First-principles data

We ran DFT-PBEsol on trigonal B2Al4As5P [P3m1, trigonal] and found that its bulk modulus K is 85 GPa.
We ran WC on A15 V3Au [Pm-3n] and found that its bulk modulus K is 211 GPa.
We ran SOGGA on BaLaPt [P4/nmm] and found that its bulk modulus K is 41 GPa.
We ran DFT-PBEsol on orthorhombic TaWC2 [Imm2, orthorhombic] and found that its bulk modulus K is 355 GPa.
We ran PET-OMat-S (machine-learned potential) on hexagonal La2PdNiBi2 [P-6m2, hexagonal] and found that its bulk modulus K is 69 GPa.
When rhombohedral Sb2S2Se [R-3m, rhombohedral] is calculated with r2SCAN+D3(BJ), the bulk modulus K is 37 GPa.
When trigonal BaTlO6I [P312, trigonal] is calculated with DFT-r2SCAN, the bulk modulus K is 80 GPa.
We ran PET-MAD-S 1.6 (machine-learned potential) on tetragonal PtPd2Cu [P4/mmm, tetragonal] and found that its bulk modulus K is 189 GPa.
We ran SG4 on RbAlBiH [P3m1] and found that its bulk modulus K is 24 GPa.
When cubic Cu7Cd [Fm-3m, cubic] is calculated with PET-OMAD-S (machine-learned potential), the bulk modulus K is 138 GPa.
We ran PET-MAD-S 1.6 (machine-learned potential) on Ca3La3As2PS3 [Cm] and found that its bulk modulus K is 55 GPa.
We ran SevenNet-0 (machine-learned potential) on trigonal Hg3ZnS2Te2 [P3m1, trigonal] (same cell size and shape as Cd3ZnS2Te2) and found that its bulk modulus K is 44 GPa.
We ran DFT-PBEsol on rhombohedral LiIrPb2O6 [R3, rhombohedral] and found that its bulk modulus K is 64 GPa.
We ran r2SCAN+D3(BJ) on monoclinic Hf2TaTe6 [C2/m, monoclinic] and found that its bulk modulus K is 28 GPa.
When Pd3Co5 [Pmm2] is calculated with MACE-MPA-0 (machine-learned potential), the bulk modulus K is 175 GPa.
We ran MACE-MPA-0 (machine-learned potential) on ScAl2CNO [R-3m] and found that its bulk modulus K is 184 GPa.
We ran DFT-HSE06 on hexagonal VNiSi [P6_3/mmc, hexagonal] and found that its bulk modulus K is 226 GPa.
We ran SevenNet-0 (machine-learned potential) on tetragonal Cs2RhF5 [P4/mmm, tetragonal] and found that its bulk modulus K is 23 GPa.
When TaAu [P4/mmm] is calculated with DFT-r2SCAN, the bulk modulus K is 212 GPa.
We ran DFT-r2SCAN on orthorhombic La2BiTe [Cmme, orthorhombic] and found that its bulk modulus K is 54 GPa.
We ran DFT-PBEsol on La3Au2Si4 [C2/m] and found that its bulk modulus K is 98 GPa.
We ran PET-MAD-S 1.6+D3(BJ) (machine-learned potential) on Cu2HgSiTe3S [Pc] and found that its bulk modulus K is 54 GPa.
We ran DFT-PBEsol on ScPd6Ge2 [P-62m] and found that its bulk modulus K is 161 GPa.
When orthorhombic RbLi2BrCl2 [Immm, orthorhombic] is calculated with DFT-PBEsol, the bulk modulus K is 23 GPa.
When orthorhombic CoNi5 [Cmmm, orthorhombic] is calculated with EAM (force field), the bulk modulus K is 180 GPa.
We ran MACE-MPA-0 (machine-learned potential) on cubic Ru11Si5 [Pm-3m, cubic] (remark: doubtful: the cell is unstable against strain in DFT) and found that its bulk modulus K is 276 GPa.
We ran PET-OMAD-S+D3(BJ) (machine-learned potential) on MgZn3S3Se [Cm] and found that its bulk modulus K is 71 GPa.
When tetragonal Fe4Ir3Ni [I4/mmm, tetragonal] is calculated with SevenNet-l3i5 (machine-learned potential) (remark: not the ground state; doubtful: it relaxed to a cell whose proportions differ from the given one's by over 8%), the bulk modulus K is 154 GPa.
We ran DFT-r2SCAN on cubic AgPd4Sn [F-43m, cubic] (same cell size and shape as AgCu4Sn) and found that its bulk modulus K is 344 GPa.
We ran DFT-PBEsol on trigonal BaHfV2O8 [P-3m1, trigonal] and found that its bulk modulus K is 70 GPa.
We ran DFT (LDA) on tetragonal CuSnBi [I4mm, tetragonal] and found that its bulk modulus K is 69 GPa.
When Sr2AsBr [R-3m] is calculated with DFT-PBEsol, the bulk modulus K is 30 GPa.